Calculated properties

## reaction AlH(acac)* → AlH* + acac* on Al/Cu-terminated η2-CuAl(001) (axes b < c < a), acac: acetylacetonate
rev-vdW-DF2 results
remark: a much lower path may exist; DFT didn't follow the whole path
aluminum-oxygen distance in the activated complex (bond being broken): 2.88 angstrom
transition-state imaginary-mode wavenumber with immobile slab atoms, sign dropped: 100 cm^-1
net atomic Bader charges summed over the adsorbate in the transition state: -1.45 e
change in forward activation energy on including zero-point energy: -0.03 eV